r2SCAN meta-GGA gives Mo diffusing by the vacancy mechanism in tantalum disilicide (P6_222, hexagonal) (Ta-site species + V_Ta pair, chemical-potential range cut off by elemental precipitation or spontaneous vacancies, stability against other compounds not imposed) (remark: this method missed its lab check; an upper bound; a lower path may be missing; diffusion in real samples may be far faster) a Ta-rich activation energy for diffusion via equilibrium vacancies of 9.09 eV and a Si-rich activation energy for diffusion via equilibrium vacancies of 7.71 eV.